Simulation summary

DFT (r2SCAN) run on Ca2GaAl2 in #12, Sn_Ga defect, sublattice concentration 1/6 finished: mean density of states in a window of roughly ±0.4 eV centred on E_F = 0.391 states/eV per atom
DFT (r2SCAN) run on nickel aluminum oxide spinel (remark: doubtful: the cells may differ in a second way, such as a distortion that only some of them made, so their differences needn't come from the stated change) finished: mean density of states in a window of roughly ±0.4 eV centred on E_F = 0.125 states/eV per atom
DFT (r2SCAN) run on Sc6As2Te3Se in #2, P_Te defect (site 1 of 2), sublattice concentration 1/9 finished: mean density of states in a window of roughly ±0.4 eV centred on E_F = 0.480 states/eV per atom
hybrid DFT (HSE06) run on Zr3CoSi3 in #12, Vac_Zr^× defect (10-fold site), periodic cell with 42 atoms finished: mean density of states in a window of roughly ±0.4 eV centred on E_F = 0.366 states/eV per atom
DFT (LDA) run on Sc2AgCd in #51 finished: mean density of states in a window of roughly ±0.4 eV centred on E_F = 1.047 states/eV per atom
DFT (PBEsol) run on Y3MoC3 in #63, Vac_C^× defect (site 2 of 2), periodic cell with 28 atoms finished: mean density of states in a window of roughly ±0.4 eV centred on E_F = 0.564 states/eV per atom
DFT (r2SCAN) run on CeMnNi4 in #216, Ba_Ce defect, sublattice concentration 1/4 finished: mean density of states in a window of roughly ±0.4 eV centred on E_F = 0.783 states/eV per atom, spin polarisation of the electronic states near the Fermi level = -48.80 %, net spin magnetization integrated over the cell = 21.34 μB, highest spin moment of any atom = 4.082 μB
DFT (r2SCAN) run on Ba2MgPtO6 in #225, Vac_O^× defect, periodic cell with 30 atoms finished: mean density of states in a window of roughly ±0.4 eV centred on E_F = 0.591 states/eV per atom
DFT (r2SCAN) run on ScZnIn2 in #123, B_i^× defect, periodic cell with 32 atoms finished: mean density of states in a window of roughly ±0.4 eV centred on E_F = 0.349 states/eV per atom
optB88-vdW run on Ru4Ir5Co3 in #156 finished: mean density of states in a window of roughly ±0.4 eV centred on E_F = 1.116 states/eV per atom, spin polarisation of the electronic states near the Fermi level = -2.09 %, highest spin moment of any atom = 1.234 μB
DFT (LDA) run on Au5CuBi in #123 finished: mean density of states in a window of roughly ±0.4 eV centred on E_F = 0.366 states/eV per atom
vdW-DF run on Mg3YNi8 in #160 finished: mean density of states in a window of roughly ±0.4 eV centred on E_F = 0.909 states/eV per atom
hybrid DFT (HSE06) run on Rh3CuAl2 in #123, Si_Al defect, sublattice concentration 1/8 finished: mean density of states in a window of roughly ±0.4 eV centred on E_F = 0.304 states/eV per atom
r2SCAN+SOC run on BaPd3Ga4 in #123, Vac_Ga^× defect, periodic cell with 32 atoms finished: mean density of states in a window of roughly ±0.4 eV centred on E_F = 0.425 states/eV per atom
DFT (PBEsol) run on Sr4Zn3Ga in #25, Vac_Sr^× defect (next to 2 Ga and 5 Zn), periodic cell with 32 atoms finished: mean density of states in a window of roughly ±0.4 eV centred on E_F = 0.818 states/eV per atom
TM run on CsCl-type ruthenium aluminide, W_Ru defect, sublattice concentration 1/32 finished: mean density of states in a window of roughly ±0.4 eV centred on E_F = 0.719 states/eV per atom
hybrid DFT (HSE06) run on Y2Ge3 in #71, Y_i^× defect, periodic cell with 25 atoms finished: mean density of states in a window of roughly ±0.4 eV centred on E_F = 0.359 states/eV per atom
DFT (r2SCAN) run on CaNi4B in P6/mmm, C substituting for B, 1 in 6 finished: mean density of states in a window of roughly ±0.4 eV centred on E_F = 0.850 states/eV per atom
r2SCAN+rVV10 run on ZrTi4N2 in #166, W_Ti defect (site 2 of 2), sublattice concentration 1/16 finished: mean density of states in a window of roughly ±0.4 eV centred on E_F = 0.832 states/eV per atom
mBEEF run on IrCo2Ga in #216, Mn_Co defect (next to 4 Co and 4 Ir), doped with 25% manganese finished: mean density of states in a window of roughly ±0.4 eV centred on E_F = 0.452 states/eV per atom, spin polarisation of the electronic states near the Fermi level = -19.08 %, net spin magnetization integrated over the cell = 9.349 μB, highest spin moment of any atom = 3.606 μB
BEEF-vdW run on Cr3CN in #63 finished: mean density of states in a window of roughly ±0.4 eV centred on E_F = 0.922 states/eV per atom
OFR2 run on RhAuCu4 in #216, Au_Cu^× defect, periodic cell with 24 atoms finished: mean density of states in a window of roughly ±0.4 eV centred on E_F = 0.466 states/eV per atom
r2SCAN-L run on Pt3Cu2Al10 in #139, H_i^× defect, periodic cell with 30 atoms finished: mean density of states in a window of roughly ±0.4 eV centred on E_F = 0.340 states/eV per atom
r2SCAN-L run on Nb5Te4 in #87 finished: mean density of states in a window of roughly ±0.4 eV centred on E_F = 0.648 states/eV per atom
vdW-DF3-opt1 run on Ag6Zn6Sn in #12, Ga_Zn defect (site 1 of 2), sublattice concentration 1/12 finished: mean density of states in a window of roughly ±0.4 eV centred on E_F = 0.260 states/eV per atom
rMS-RPBEl run on ZrNbRu2 in P4/mmm, neutral Nb-on-Ru antisite, 32-atom cell finished: mean density of states in a window of roughly ±0.4 eV centred on E_F = 0.769 states/eV per atom
BEEF-vdW run on Ta2N in P-31m finished: mean density of states in a window of roughly ±0.4 eV centred on E_F = 0.378 states/eV per atom
AM05 run on Ba3Pd2Ag7 in R-3m finished: mean density of states in a window of roughly ±0.4 eV centred on E_F = 0.447 states/eV per atom
DFT (r2SCAN) run on CoSi4 in #139 finished: mean density of states in a window of roughly ±0.4 eV centred on E_F = 0.245 states/eV per atom
HSE12s run on Sc3RuCoGa4 in P3, neutral Sc vacancy, 27-atom cell finished: mean density of states in a window of roughly ±0.4 eV centred on E_F = 0.427 states/eV per atom
DFT (PBEsol) run on AgSn2GeAs4 in I-42m finished: mean density of states in a window of roughly ±0.4 eV centred on E_F = 0.377 states/eV per atom
DFT (r2SCAN) run on ScZr3Sn2 in #115, Vac_Sn^× defect, periodic cell with 24 atoms finished: mean density of states in a window of roughly ±0.4 eV centred on E_F = 0.892 states/eV per atom